According to HSE06, the Hg4MgSeTe4(010) surface (Imm2) (4.6 Å film) has an IP of 5.56 eV. At the PBEsol level, the HLaO(110) surface (F-43m) (9.9 Å film) shows an IP of 4.22 eV. According to WC, the AgAlSe2(10-10) surface (R-3m) (6.4 Å film) has an IP of 4.71 eV. According to r2SCAN+rVV10, neutral V_{Cl} in a sheet of Cl2Pd (36-atom cell) has an IP of 6.30 eV.